DFT results

| Compound | Space group | Theory | Lattice constant a [Å] | Lattice parameter b [Å] | Unit cell dimension c [Å] |
|---|---|---|---|---|---|
| Au2Pd3Sn2 | C2/m | DFT-r2SCAN | 8.978 | 4.114 | 6.728 |